Simulation summary

Task: estimate the r2SCAN result for As substituting for Si in orthorhombic BeSiN2 [Pna21] (1 in 8).
Answer: total spin moment per cell 1 μB and largest atomic spin magnetic moment 0.227 μB

Task: estimate the PET-OMAD-S (machine-learned potential) result for Ba3Ag2Zn4 [C2/m] (remark: without LO-TO splitting).
Answer: top zone-centre optical mode 159 cm-1

Task: estimate the r2SCAN result for the (110) surface of Ca4PbTe5 [I4/mmm] (9.5 Å film).
Answer: E_vac − E_VBM 4.61 eV

Q: What does PBEsol give for Ge6HfMn6 [P6/mmm]?
A: The D(E) averaged from about 0.4 eV below to about 0.4 eV above EF is 0.587 states/eV per atom, the spin polarisation of the electronic states near the Fermi level is 6.72 % and the largest atomic spin magnetic moment is 1.962 μB.

Q: What does HSEsol give for C2FeU [P4/nmm]?
A: The D(E) averaged from about 0.4 eV below to about 0.4 eV above EF is 0.447 states/eV per atom.

Q: What does r2SCAN give for ordered KTa0.5Nb0.5O3 [I4mm]?
A: The V/N is 12.9 A^3/atom.

Task: estimate the PBEsol result for a neutral cobalt antisite on the iron site in Co3Fe2Ge [P-3m1] (cell size N_atoms = 36).
Answer: total spin moment per cell 56.58 μB and largest atomic spin magnetic moment 2.793 μB

Task: estimate the SCAN result for a neutral Mn vacancy (site 1 of 2) in NbMn2 [P63/mmc] (36-atom cell).
Answer: D(E) averaged from about 0.4 eV below to about 0.4 eV above EF 1.301 states/eV per atom